Calculated properties

Calculations on RhOCl2 → RhCl2 + O (gas phase) with r2SCAN-D4//ωB97X-D3(BJ) (remark: not checked against measurements) yield a bond dissociation energy at 0 K of 4.05 eV.